the reaction MoH2Cp2* → MoHCp2* + H* on Mo(110) precovered with 4.6 NH per nm² (simulation cell of 1.75 nm² in the surface plane) was studied in RPBE//rev-vdW-DF2, where its transition-state energy relative to the gas-phase reactant equals -1.52 eV and its TS energy shift, covered minus clean surface, gas-referenced equals 0.67 eV.
the reaction Ru(C2H5)Cp(CO)2* → Ru(CH3CH)Cp(CO)2* + H* on Ru(10-15) precovered with 8.9 O per nm² (simulation cell of 1.69 nm² in the surface plane) was studied in rev-vdW-DF2 (remark: this method missed its lab check on clean surfaces' barriers; the layer has a lower arrangement that the search missed; the layer rearranges into a higher form than its reference, and a lower one may exist; the search may have missed a lower arrangement of the layer; any barrier to entering the layer is left out), where its transition-state energy relative to the gas-phase reactant equals -1.02 eV.